| Formula | Space group | System | Functional | Remark | Result |
|---|---|---|---|---|---|
| tetragonal SrTiO<sub>3</sub> | - | Pt substituting for Ti, charge +1, spin 1/2, about C1 symmetry, nucleus: Pt with 6 O at 1.93 to 1.99 Å, part of the defect and with the most spin | DD-PBE0 on HSE06 geometries | transition-metal guests' couplings missed their lab check; much of the isotropic part may be the PAW potential's error; some of the distortion may be the host's own; the orbital term is left out, and may be large | A<sub>iso</sub>(¹⁹⁵Pt) -600 MHz |
| hydrogen interstitial in melt-quenched amorphous InGaZnO<sub>4</sub> (3 K/ps) | - | q = +1, hydroxyl, r(O–Ga) = 1.95 Å, r(O–In) = 2.12 Å, r(H···O) = 1.82 Å for the next-nearest O | DFT-r2SCAN | a learned potential made the glass; this method's wavenumbers just missed their lab check | harmonic O-H stretching frequency 3388 cm-1; r(O–H) 0.982 angstrom; QTAIM charge of H 0.61 e |
| polar Pca2₁ orthorhombic Hf<sub>0.5</sub>Zr<sub>0.5</sub>O<sub>2</sub> | - | film orientation (011), biaxial strain +3%, one Hf<sub>16</sub>Zr<sub>16</sub>O<sub>64</sub> SQS, switching path: uniform, via tetragonal | r2SCAN+rVV10 | not checked against measurements; the tetragonal structure is distorted | switching barrier E<sub>b</sub> 46.7 meV per formula unit; ½ΔP on switching, c-axis component 43.7 μC/cm²; spontaneous polarization P<sub>s</sub> perpendicular to the film plane 30.0 μC/cm² |
| bare rutile TiO2(110) | - | surface Ti atom (bonded to 5 O, and to N of the adsorbate; 0.9 Å below the adsorbate-free surface's top heavy atom) beside reacted Hf(NMe2)4 (split into C6H18HfN3 (on O and Ti) and C2H6N (on Ti)), coverage 0.87 per nm² | r2SCAN on r2SCAN+rVV10 geometries | other products may be lower; less sure, as electrons probably drifted into a level that the hole pulls down | Bader charge on Ti in the core-hole state, including the charge of the hole 2.01 e |
| rock-salt MgO | - | Ti substituting for Mg next to Na substituting for Mg, charge -1, spin 1, about C2v symmetry, nucleus: O with 5 Mg at 2.07 to 2.13 Å and 1 Ti at 2.17 Å, 2.17 Å from the atom with the most spin, mean of 2 alike | PBEsol on HSE06 geometries | the sign means little, as η is near 1 | C<sub>Q</sub>(¹⁷O) -0.40 MHz |
| wurtzite GaN | - | native N interstitial next to Fe substituting for Ga, global-minimum configuration found for each charge state | DD-r2SCAN | not checked against measurements | Ω<sub>rel</sub> for q = +1 with E<sub>F</sub> at the valence-band maximum 12.3 Å³; charge-state +1 relaxation volume, Fermi level pinned to the conduction band edge 18.3 Å³; sensitivity of the defect formation energy to biaxial tensile strain in the (001) plane, charge state +1, electron chemical potential at the VBM -324 meV/%; strain sensitivity of the defect formation energy under [100] uniaxial tensile stress, signed minimum over orientations (q = +1, Fermi level at VBM) -137 meV/%; formation energy change per unit tensile strain under [100] uniaxial stress, highest value over orientations, q = +1, E<sub>F</sub> at the valence band maximum -53 meV/% |
| wurtzite AlN | P6<sub>3</sub>mc | Mg substituting for Al next to Ca substituting for Al, charge +1, spin 3/2, about Cs symmetry, nucleus: Al with 4 N at 1.86 to 1.89 Å, 1.86 Å from the atom with the most spin, mean of 2 alike | DD-PBE0 on HSE06 geometries | a state with opposed spins is lower; the ground state is unsure | aluminum-27 nuclear quadrupole coupling eQV_zz/h -3.67 MHz; Voronoi spin population of the atom -0.002 electrons |
| gaseous AsMe2(SiMe3) | - | name: dimethyl(trimethylsilyl)arsine | G0W0@ωB97X-D3(BJ)//ωB97X-D3(BJ) | - | binding energy of occupied level 1 counted down from the HOMO, degenerate levels counted once 8.2 eV; binding energy of occupied level 2 counted down from the HOMO, degenerate levels counted once 9.8 eV; binding energy of occupied level 3 counted down from the HOMO, degenerate levels counted once 10.8 eV; binding energy of occupied level 4 counted down from the HOMO, degenerate levels counted once 11.1 eV; binding energy of occupied level 5 counted down from the HOMO, degenerate levels counted once 11.3 eV; binding energy of occupied level 6 counted down from the HOMO, degenerate levels counted once 13.6 eV |
| ordered Ga<sub>0.75</sub>Al<sub>0.25</sub>P | P-43m | Be substituting for Al, ordered alloy, under the most favorable growth conditions for the defect, Δμ_Be = -0.23 eV and Δμ_Al = -1.01 eV relative to the elemental phases | r2SCAN with HSE06 band edges | not checked against measurements | E<sub>form</sub> at the VBM (q = +1) 1.80 eV; E<sub>form</sub> at the VBM (q = -1) 1.08 eV; E<sub>form</sub> (E<sub>F</sub> at midgap) -0.06 eV |
| amorphous In-Ga-O with In:Ga = 1:5 | - | O atom (bonded to 1 In and 2 Ga; 2.94 Å from the defect) at interstitial H (charge -1; as a hydroxyl; nearest metals Ga at 2.3 Å, Ga at 2.8 Å, Ga at 2.8 Å, Ga at 2.8 Å and Ga at 3.2 Å) | LAK on r2SCAN geometries | such values missed their lab check; a learned potential made the glass; the structure isn't a minimum in HSE06; metals trap two of the electrons, and in HSE06 such forms are almost never as stable as charge +1 | oxygen-17 quadrupolar coupling C_Q 5.72 MHz |
| aqueous-phase reaction of HF<sub>2</sub>⁻ with Si(OH)<sub>3</sub>-SiH<sub>2</sub>F (Si cluster model) that breaks the Si-Si bond | - | 3 added explicit waters, c(etchant) = 1 mol/L, along the associative path | r2SCAN-D4/SMD//B3LYP-D4 | this method missed its lab check | Gibbs free energy change from the separated reactants to the product complex at 25 °C -121.9 kJ/mol |
| interstitial H near the interface of SiO2 on Si(110) | - | 1.3 Å into the amorphous SiO2 from interface 1, bonded to 2 Si at charge +1, bonded to 1 Si at charge -1 | DFT-HSE06 | one site in one model; a metastable level; its rebonding leaves an atom further out short of a bond; this method missed its lab check | E − E<sub>v</sub> of Si for the vertical 0 → -1 transition 0.99 eV; ionic relaxation energy in charge state -1 after a vertical transition from charge state 0 0.35 eV; 1D configuration coordinate offset ΔQ, charge states 0/-1 3.4 amu^½ Å |
| adsorbed CH<sub>3</sub>N(CH<sub>2</sub>)CH<sub>3</sub> → adsorbed CH<sub>3</sub>N(CH<sub>2</sub>)CH<sub>2</sub> + adsorbed H on θ-CuAl<sub>2</sub>(101) with Al/Cu termination | - | - | RPBE//rev-vdW-DF2 | - | activation barrier relative to the adsorbed reactant 0.97 eV |
| Mo-Al compound Mo<sub>3</sub>Al | Pm-3n | isolated [100] nanowire with a diameter of 0.97 nm, made, 24 atoms per unit cell, composition Al<sub>6</sub>Mo<sub>18</sub>, T = 300 K, transport along the wire axis | DFT-r2SCAN | not checked against measurements; magnetic here, unlike the bulk, perhaps spuriously; functionals differ widely on its moments | ballistic electrical conductance for a chemical potential shift of -0.2 eV 6.29 G₀; ballistic electrical conductance for a chemical potential shift of -0.1 eV 5.91 G₀; ballistic electrical conductance for a chemical potential shift of +0.1 eV 4.97 G₀; ballistic electrical conductance for a chemical potential shift of +0.2 eV 6.00 G₀ |
| an O vacancy with added N near the interface of amorphous Al2O3 on amorphous InGa3Zn2O8 | - | 5.2 Å into the amorphous Al2O3 from interface 1 | DFT-HSE06 | one site in one model; a lower structure may be missing; the defect moves or rebonds away from this site; includes a wider rearrangement of the stack; not checked against measurements | binding energy of N relative to a free N atom (positive if bound), Fermi level at the VBM of amorphous InGa<sub>3</sub>Zn<sub>2</sub>O<sub>8</sub> 7.38 eV; binding energy of N relative to a free N atom (positive if bound), Fermi level at midgap of amorphous InGa<sub>3</sub>Zn<sub>2</sub>O<sub>8</sub> 3.09 eV |
| clean Si(001)-2×1 capped by two atomic layers of Ge | - | neutral Pb atom on Si's site, surface cell area 2.36 nm² | RPBE//r2SCAN+rVV10 | r2SCAN+rVV10 missed its lab check; includes a rearrangement of the surface | segregation energy from the ninth to the third atomic layer (under a dimer row), negative if favourable -0.53 eV |
| amorphous In-Zn oxide (In:Zn = 2:1) | - | O atom (bonded to 3 In and 1 Zn; 3.16 Å from the defect) at an O vacancy (charge +2; the missing O was bonded to 3 In and 1 Zn; nearest metals In at 2.3 Å, In at 2.5 Å, In at 2.6 Å, In at 2.8 Å and Zn at 2.9 Å) | LAK on r2SCAN geometries | such values missed their lab check; a learned potential made the glass; includes a lasting rearrangement of the glass | oxygen-17 quadrupolar coupling C_Q 1.83 MHz |
| 180° domain wall on the (10-10) plane in wurtzite CdSe | - | zigzag polarity-inversion boundary (IDB*), -3% strain along both axes perpendicular to the polar axis | DFT-PBEsol | not checked against measurements; the functionals may have ended in unlike forms of the wall | domain wall energy density 114.4 mJ/m² |
| aqueous [Hf(C4H6NO4)(OH)3(H2O)2] | - | distorted octahedral, singlet, ligand bound by 1 carboxyl O, protonated at amine N; ligand, in any protonation state: L-aspartate | ωB97M-V/SMD//B3LYP-D4 with no outer waters | - | HOMO level -10.228 eV; E<sub>LUMO</sub> (possibly a diffuse state) 0.725 eV; implicit solvation energy -251.0 kJ/mol; magnitude of the dipole moment 12.29 D |
| gaseous NiCl | - | name: nickel monochloride | binary-encounter-Bethe (BEB) theory on G0W0 levels//ωB97X-D3(BJ) | not checked against measurements; an electronic state is unsure | electron-impact total ionization cross section (TICS) at 70 eV 7.32 Å²; electron-impact total ionization cross section (TICS) at 100 eV 7.52 Å²; electron-impact total ionization cross section (TICS) at 200 eV 6.75 Å²; electron-impact total ionization cross section (TICS) at 500 eV 4.54 Å²; electron-impact total ionization cross section (TICS) at 1000 eV 2.93 Å² |
| breaking by water, helped by H<sub>3</sub>PO<sub>4</sub>, of the Si-Si bond of an edge Si(OH)<sub>2</sub>-Si on a ten-atom silicon cage capped with H (a (100)-face cluster model of silicon), in aqueous solution | - | 3 additional explicit waters, etchant concentration 1 mol/L, associative mechanism, alternative to the lowest-energy path located | PBE0-D3(BJ)/SMD//B3LYP-D4 | this method missed its lab check | effective activation Gibbs energy at 25 °C (maximum rise above the lowest preceding minimum, reactants included) 89.3 kJ/mol |
| Ta on the W site at the (112)[1-10] symmetric tilt grain boundary in C11b WSi<sub>2</sub> | - | Γ = 1/0.82 atoms/nm² | RPBE | not checked against measurements | minimum segregation energy over all sites, relative to a substitutional site in bulk WSi<sub>2</sub> (negative if bound) -0.58 eV |
| zirconium carbide (ZrC) | Fm-3m | Ir substituting for C | DFT-r2SCAN | not checked against measurements | Ir impurity formation energy, referenced to bulk Ir and diamond 4.88 eV |
| N vacancy close to the Si<sub>3</sub>N<sub>4</sub>/Al<sub>0.25</sub>Ga<sub>0.75</sub>N interface for the two polar orientations of Al<sub>0.25</sub>Ga<sub>0.75</sub>N | - | 5.0 Å into the amorphous Si3N4 from interface 1, the metal face, (0001), of Al0.25Ga0.75N against Si3N4, at a site bonded to 3 Si, Fermi level at the VBM of Al0.25Ga0.75N, against N2 molecules | DFT-HSE06 | one site in one model; includes a wider rearrangement of the stack; its rebonding leaves an atom further out short of a bond; not checked against measurements | formation energy for a defect charge of +3 -5.36 eV |
| bare ZrN(100) | - | etch step *NH2 + *NH → *N + NH3(g) (NH3 forming from NH2 and a neighbouring NH; once the site has reacted with 3 HCl), 1.36 nm² cell | rev-vdW-DF2//r2SCAN+rVV10 | not checked against measurements; a higher saddle may lie on the way; its electronic state is in doubt; the initial surface may have a lower form; the saddle covers only a later part of the step | activation barrier 0.43 eV; maximum energy climb along the path through desorption, from any state to a later one 1.29 eV |
| (0001) surface of β-Si<sub>3</sub>N<sub>4</sub> bearing 6.0 NH<sub>2</sub> and 6.0 NH per square nanometer | - | band of the N-H stretch of hydrogen-bonded NH2 bonded to Hf and Si (the higher in wavenumber of 2 such; one mode per cell) at the reacting site after the step N-HfCl(NH2)2* + NH3 → N-Hf(NH2)3* + HCl (earlier: HfCl4 binds at N-H and loses Cl as HCl, then NH3 replaces the grafted group's Cl with NH2, releasing HCl (twice)), 1.5 nm² supercell | DFT-PBEsol | not checked against measurements; the product may have lower forms; rough, from few k-points | in-plane IR intensity per cell (x + y) 460 km/mol |
| α-cristobalite SiO2(101) with 4.9 single silanols per nm² | - | reaction O-H* + La(iPrCp)3 → O-La(iPrCp)2* + iPrCpH (first ligand exchange), 1.63 nm² cell | transition-state theory on r2SCAN+rVV10 | this method missed its lab check on barriers; crowded by its periodic images; the products lie above the transition state | log_10 k(100 °C) for barrier crossing by the adsorbed reactant (k in s⁻¹) 5.3; log_10 k(200 °C) for barrier crossing by the adsorbed reactant (k in s⁻¹) 6.9; log_10 k(300 °C) for barrier crossing by the adsorbed reactant (k in s⁻¹) 7.9; log_10 k(400 °C) for barrier crossing by the adsorbed reactant (k in s⁻¹) 8.6 |
| the gas-phase abstraction SiH(CH3)3 + Br → Si(CH3)3 + HBr | - | - | ωB97M-V//ωB97X-D3(BJ) | - | Δ<sub>r</sub>H(298 K) 41.6 kJ/mol; Gibbs free energy of reaction at 100 °C and 1 bar 30.6 kJ/mol; Gibbs free energy of reaction at 200 °C and 1 bar 27.7 kJ/mol; Gibbs free energy of reaction at 300 °C and 1 bar 24.8 kJ/mol; Gibbs free energy of reaction at 400 °C and 1 bar 22.0 kJ/mol |
| γ-InSe (R3m) doped with Cl on 6.25% of the Se sites (1.1×10²¹ cm⁻³) | - | layered bulk, periodic neutral impurities, site with 3 In neighbors in the layer's upper half (z), cell held at the host r2SCAN+rVV10 lattice, SOC neglected | HSE06 on r2SCAN+rVV10 geometries | not checked against measurements | electron Fermi energy (E<sub>F</sub> − E<sub>c</sub>) from the unperturbed host band structure at the same carrier concentration 0.893 eV; DOS(E<sub>F</sub>) of the pristine host under equivalent rigid-band electron doping 7.6e+21 per eV per cm³ |
| gas-phase ion-pair formation e⁻ + As(NEt2)2(OH) → As(NEt2)2⁺ + OH⁻ + e⁻ | - | - | ωB97M-V//ωB97X-D3(BJ) | not checked against measurements | E<sub>th</sub> (thermochemical, 0 K) 7.60 eV |
| a-In–Ga–Zn–O with cation ratio In:Ga:Zn = 2:1:2 | - | O atom (bonded to 1 In, 1 Ga and 1 Zn; 3.19 Å from the defect) at two interstitial H from a split H2 (charge 0; as one H on metal and a hydroxyl; the metals nearest to either H are In at 1.9 Å, Zn at 2.4 Å, Zn at 2.4 Å, Zn at 2.5 Å and Zn at 2.5 Å) | DFT-r2SCAN | such values missed their lab check; a learned potential made the glass | oxygen-17 quadrupolar coupling C_Q 5.14 MHz; quadrupole asymmetry parameter η 0.37 |
| a-In–Ga–Zn–O with cation ratio In:Ga:Zn = 1:3:6 | - | O atom (of a hydroxyl; neighbours Ga at 1.87 Å (which has 5 O), Zn at 2.05 Å (4 O); H at 1.022 Å; 1.02 Å from the defect) at interstitial H (charge +1; as a hydroxyl; nearest metals Ga at 2.4 Å, Ga at 2.5 Å, Zn at 2.6 Å, Zn at 2.7 Å and Ga at 2.9 Å) | HSE06 ΔSCF on r2SCAN geometries | a learned potential made the glass; without the cell's charged background, about 0.2 eV higher per unit of positive charge | oxygen 1s core-level binding energy minus its mean value in the film without defects 1.24 eV |